Computed values

The etch step (*Ge)2(*SiF)SiF + HF(g) → (*Ge)2SiF2 + *SiHF (HF breaking the Si-Si dimer bond; Ge in place of two of the site's Si neighbours) on Si(100)-(2×1) slab fully F-capped at the dimers, one F per dimer atom (periodic surface cell, 1.18 nm² in area) was studied in r2SCAN+rVV10 (remark: this method missed its lab check on barriers), where its activation barrier (from the adsorbed state) equals 1.50 eV, its transition-state energy (relative to the separated reactants) equals 1.15 eV, its reverse barrier equals 2.85 eV and its overall barrier (largest rise from any state to a later one) equals 1.50 eV. Within HSE06-D3(BJ)//r2SCAN+rVV10, the etch step (*N)SiF3 + HF(g) + NH3(g) → *NH + NH3(g) + SiF4(g) (HF breaking the last Si-N back bond, with NH3 as the proton's relay; once the site has reacted with 2 HF; the site also has a dative bond to *NH2) on NH2/NH-terminated a-Si3N4 (4.3 NH2 nm⁻², 4.3 NH nm⁻²) (Si site with initial bond lengths Si–F 1.61, 1.61 and 1.63 Å, Si–N 1.73 and 2.15 Å, cleavage of the 1.73 Å bond, 1.16 nm² surface cell) (remark: r2SCAN+rVV10 missed its lab check on barriers; a higher saddle may lie on the way; its edge-sharing tetrahedra may be unusually reactive; one patch of a glass that a learned potential made; one site of one small amorphous model; the surface is metastable, as it has a lower form) is found to have an activation barrier (from the adsorbed state) of 1.15 eV and a transition-state energy (relative to the separated reactants) of -0.18 eV. Within HSE06-D3(BJ)//r2SCAN+rVV10, the reaction C4H9S* → C4H8 + SH* at a full inhibitor layer of butanethiol (bound by BuSH → C4H9S* + H*; 0.7 per nm²) on dried amorphous SiO2, with strained, exposed Si and 1.4 free OH per nm² (1.45 nm² cell) (remark: r2SCAN+rVV10 missed its lab check on layers' densities and losses; one patch of a glass that a learned potential made; the slab has a lower form) is found to have an activation barrier of 2.52 eV, a reaction energy (to the adsorbed products) of 0.94 eV, a reaction energy (to the separated products) of 1.45 eV and a desorption energy of the gaseous product of 0.51 eV. Within r2SCAN+rVV10, the reaction AsH3(g) + H* → AsH2* + H2(g) (exchange with a surface group; the two bonds swap partners) at a surface Ge atom next to Ge on H-passivated Si(001)-(2×1) (slab model with a 2.36 nm² lateral cell) (remark: not checked against measurements) is found to have an activation barrier (from the adsorbed state) of 1.87 eV, a transition-state energy (relative to the separated reactants) of 1.69 eV, a reverse barrier (from the adsorbed products) of 2.20 eV and an overall barrier (largest rise from any state to a later one, desorption included) of 1.87 eV. Within rev-vdW-DF2//r2SCAN+rVV10, the reaction H* + H* → H2(g) (recombinative desorption) at the two atoms of one dimer (Ge-H and Ge-H) on H-covered Ge(001)-2×1, strained by +1.5% in its plane (2.64 nm² cell) (remark: r2SCAN+rVV10 missed its lab check on barriers) is found to have an activation barrier of 1.78 eV and a reverse barrier (from the adsorbed products) of 0.86 eV. Within r2SCAN+rVV10, the reaction Ru(EtCp)(dmpd) → Ru(EtCp)* + dmpd* (Ru(EtCp)(dmpd) = (2,4-dimethylpentadienyl)(ethylcyclopentadienyl)ruthenium) on bare copper(111) (0.88 nm² of surface per supercell) (remark: this method missed its lab check on barriers; a higher saddle may lie on the way; a structure isn't fully relaxed; crowded by its periodic images; the saddle covers only part of the step) is found to have an activation barrier (from the adsorbed state) of 1.38 eV and a transition-state energy (relative to the separated reactants) of 0.22 eV. The etch step COF2(g) → COF (on 1 O and 1 Ti) + F (on 1 Ti) (COF2 breaking its C-F bond) on adsorbate-free anatase TiO2(101) (simulation box with 1.16 nm² in-plane area) was studied in rev-vdW-DF2//r2SCAN+rVV10 (remark: not checked against measurements; the path starts from an adduct; the saddle covers only a later part of the step), where its activation barrier (from the adsorbed state) equals 0.29 eV, its transition-state energy (relative to the separated reactants) equals -0.23 eV and its overall barrier (largest rise from any state to a later one) equals 0.29 eV. Within HSE06-D3(BJ)//r2SCAN+rVV10, the reaction O-H* + TiCl4 → O-TiCl3* + HCl on amorphous Al2O3 surface bearing 7.2 OH groups per nm² (1.11 nm² of surface per supercell) (remark: r2SCAN+rVV10 missed its lab check on barriers; one patch of a glass that a learned potential made; other bonds change too; the slab has a lower form) is found to have an activation barrier (from the adsorbed state) of 0.43 eV and a transition-state energy (relative to the separated reactants) of -1.32 eV. The reaction [C6H6N]* + Ru(tmm)(CO)3 → [C6H6N]Ru(tmm)(CO)2* + CO (Ru(tmm)(CO)3 = tricarbonyl(trimethylenemethane)ruthenium) at a full inhibitor layer of aniline (bound by aniline → C6H6N* + ½ H2; 4.5 per nm²) on pristine TiN(100) (1.78 nm² of surface per supercell) was studied in rev-vdW-DF2//r2SCAN+rVV10 (remark: not checked against measurements; from a constrained structure, not a true saddle; its electronic state is in doubt), where its activation barrier (from the adsorbed state) equals 5.92 eV. The reaction SiH2* → SiH* + H* (decomposition of an adsorbed fragment; the group's H moves to a surface Si atom that is two bonds from its site) bridging the two atoms of one dimer (Si and Si) on otherwise clean Si(001)-2×1 with one C atom in the nearest like top site not bonded to the site (slab model with a 2.36 nm² lateral cell) was studied in RPBE//r2SCAN+rVV10 (remark: r2SCAN+rVV10 missed its lab check on barriers; the path was followed in a higher electronic state), where its activation barrier equals 1.08 eV and its reverse barrier equals 0.89 eV.